Simulation summary

Si2=N• dangling bond near the Si3N4/polar Al0.25Ga0.75N interfaces, 2.7 Å into the amorphous Si3N4 from interface 1, the metal face, (0001), of Al0.25Ga0.75N against Si3N4, total charge +1, reaction: among the atoms of N-H + H on an anion, a step that breaks Al-H, N-H and N-H and forms H-H and N-H / r²SCAN (remark: one path at one site in one model; a more direct path may be much lower; not checked against measurements) / energy of the transition state relative to the neutral dangling bond alone, H2 in the gas and a hole at the valence edge of Al0.25Ga0.75N: -1.20 eV